Simulation summary

Within SevenNet-l3i5 (machine-learned potential), CdZn3Se3Te in R3m (remark: without LO-TO splitting) is found to have an ω_max(Γ) of 190 cm⁻¹.
Sc3C in R-3m was studied in MACE-MPA-0 (machine-learned potential) (remark: without LO-TO splitting), where its ω_max(Γ) equals 409 cm⁻¹.